DFT results

Formula & Symmetry & Functional & Shear modulus (Hill average) [GPa] & Young's modulus (Hill average) [GPa] & Elastic constant C11 [GPa] & Elastic constant C12 [GPa] & Elastic constant C13 [GPa] & Elastic constant C33 [GPa] \\
\hline
BeCdGe2P4 & #82 & PET-OMAD-S (machine-learned potential) & 43.02 & 109.3 & 118.7 & 60.13 & 59.26 & 120.5 \\